Simulation summary

formula, symmetry, functional, result, observed
Ti2WGa, Fm-3m, DFT (r2SCAN), ρ 9.28 g cm⁻³; E_hull (compound itself excluded from the hull) 82 meV per atom; atomisation energy per atom 5.33 eV/atom; electronic DOS g(E_F) 0.65 per eV per atom, -
Zn2Li3SbO6, C2/m, DFT (r2SCAN), ρ 5.31 g cm⁻³; E_hull (compound itself excluded from the hull) 12 meV per atom; atomisation energy per atom 4.13 eV/atom, -
SrSiF6, Fm-3m, r²SCAN+rVV10, ρ 2.79 g cm⁻³; E_hull (compound itself excluded from the hull) 78 meV per atom; atomisation energy per atom 5.26 eV/atom, -
Rh3Nb5, P63/mcm, DFT (r2SCAN), ρ 9.48 g cm⁻³; atomisation energy per atom 6.29 eV/atom; electronic DOS g(E_F) 1.372 per eV per atom, -
CrCs2Cl4, I4/mmm, DFT (r2SCAN), ρ 3.47 g cm⁻³; E_hull (compound itself excluded from the hull) 12 meV per atom; atomisation energy per atom 3.39 eV/atom; electronic DOS g(E_F) 0.11 per eV per atom, -
ZrOsAs, F-43m, DFT (r2SCAN), ρ 10.29 g cm⁻³; E_hull (compound itself excluded from the hull) 462 meV per atom; atomisation energy per atom 5.95 eV/atom; electronic DOS g(E_F) 1.06 per eV per atom, -
P4Te3Se3, Cm, r²SCAN+rVV10, ρ 4.91 g cm⁻³; E_hull (compound itself excluded from the hull) 156 meV per atom; atomisation energy per atom 2.87 eV/atom, -
SnAlAgTe4, I-4, r²SCAN+rVV10, ρ 5.50 g cm⁻³; E_hull (compound itself excluded from the hull) 8 meV per atom; atomisation energy per atom 3.22 eV/atom, -
Ga4TeSe3, P63mc, r²SCAN+rVV10, ρ 5.15 g cm⁻³; E_hull (compound itself excluded from the hull) 25 meV per atom; atomisation energy per atom 3.43 eV/atom, -
Ho8Cr7WO32, I222, r²SCAN+U, ρ 6.26 g cm⁻³; E_hull (compound itself excluded from the hull) 24 meV per atom, -
Rh7Te10, P-1, DFT (r2SCAN), ρ 8.58 g cm⁻³; E_hull (compound itself excluded from the hull) 5 meV per atom; atomisation energy per atom 4.01 eV/atom; electronic DOS g(E_F) 0.45 per eV per atom, -
cubic spinel Cr2CdO4, -, r²SCAN+U, ρ 5.81 g cm⁻³; E_hull (compound itself excluded from the hull) -42 meV per atom, "density 5.79 g/cm³ (cubic, 290 K)"
CuNi4Tb, Cmmm, DFT (r2SCAN), ρ 9.43 g cm⁻³; E_hull (compound itself excluded from the hull) 13 meV per atom; electronic DOS g(E_F) 0.79 per eV per atom, -
Cu2GeSe2S, Cc, r²SCAN+rVV10, ρ 5.36 g cm⁻³; E_hull (compound itself excluded from the hull) 32 meV per atom; atomisation energy per atom 3.77 eV/atom, -
Ca4As3, Pbam, r²SCAN+rVV10, ρ 3.58 g cm⁻³; E_hull (compound itself excluded from the hull) -11 meV per atom; atomisation energy per atom 3.96 eV/atom, -
CoFe3B4, Pm, DFT (r2SCAN), ρ 7.03 g cm⁻³; E_hull (compound itself excluded from the hull) 30 meV per atom; atomisation energy per atom 5.66 eV/atom; electronic DOS g(E_F) 0.41 per eV per atom, -